Computed values

Formula; System; Method; Remark; Energy of the reaction's starting structure, taking the isolated uncharged passivated site plus NH3 in vacuum as zero [eV]
a Si dangling bond (backed by two O and one Si) near the interface of SiO2 on Si0.75Ge0.25(110) strained to Si; 1.4 Å into the amorphous SiO2 from interface 1, total charge 0, reaction: Si-H + NH3 → Si-NH2 + H2; HSE06 hybrid DFT; "one path at one site in one model; an end point may not be fully relaxed; the path dips below its start; not checked against measurements"; 0.49